First-principles data

bare Ru(0001) surface, reaction AlH3(NMe3) → AlH2(NMe3)* + H* (AlH3(NMe3) = trihydrido(trimethylamine)aluminium) at a full inhibitor layer of aniline (bound by aniline → C6H6N* + ½ H2; 1.9 per nm²), cell footprint 1.57 nm²
functional: rev-vdW-DF2//r²SCAN+rVV10
remark: not checked against measurements; no path to this product was searched
reaction energy (from the separated reactants to the adsorbed products): -3.17 eV

reaction Mo(CH3NCH2)(N(CH3)2)3* → Mo(N(CH3)2)3* + CH3NCH2* on Si-terminated tetragonal MoSi2(112)
functional: r²SCAN+rVV10//rev-vdW-DF2
remark: this method puts whole depositions too far uphill
reaction energy (each species adsorbed separately): -2.02 eV

hydroxylated monoclinic ZrO2(-111), with 4.5 bridging OH per nm², reaction O-[C3H9Si]* + Zr(NMe2)4 → O-Zr(NMe2)3* + [C3H9Si]NMe2 (Zr(NMe2)4 = tetrakis(dimethylamido)zirconium) at a full inhibitor layer of (dimethylamino)trimethylsilane (bound by SiMe3(NMe2) + H* → SiC3H9* + C2H7N; 3.0 per nm²), less one molecule per cell,, 1.33 nm² cell
functional: ωB97M-V//r²SCAN+rVV10
remark: not checked against measurements
reaction energy (from the separated reactants to the adsorbed products): -0.63 eV
reaction energy (from the separated reactants to the separated products): -0.49 eV

surface reaction BHOC(CH₃)(CHC(CH₃)(O))_ads → acac_ads + BH_ads on Co(0001), acac: acetylacetonate
functional: RPBE//rev-vdW-DF2
remark: not checked against measurements
reaction energy (each species adsorbed separately): 0.51 eV

the reaction Mo((CH3)3CN)2(N(CH3)2)2(NH2)* + H* → Mo((CH3)3CN)2(N(CH3)2)(NH2)* + HN(CH3)2* on Mo/N-terminated β-Mo2N(001)
functional: rev-vdW-DF2
remark: this method puts whole depositions too far uphill
reaction energy (each species adsorbed separately): -1.82 eV

SiCl₂(CH₃)₂* → SiCl₂CH₃* + CH₃* on W(110)
functional: rev-vdW-DF2
remark: not checked against measurements
reaction energy (each species adsorbed separately): -1.59 eV

otherwise bare Si₀.₅Ge₀.₅(001)-2×1, reaction Cl* + H* → HCl(g) (recombinative desorption) at neighbouring atoms of two dimers in one row (Si-Cl and Si-H), cell cross-section 2.46 nm² parallel to the surface
functional: r²SCAN+rVV10
remark: not checked against measurements; one random arrangement of the alloy
reaction energy (to the separated products): 2.68 eV

bond-breaking step that turns adsorbed AlHF₂ into adsorbed AlHF plus fluorine adatom on Al/Ir-terminated IrAl(110)
functional: RPBE//rev-vdW-DF2
remark: this method puts whole depositions too far uphill; a bond is so stretched that an adsorbate may be little more than its pieces
reaction energy (each species adsorbed separately): 0.90 eV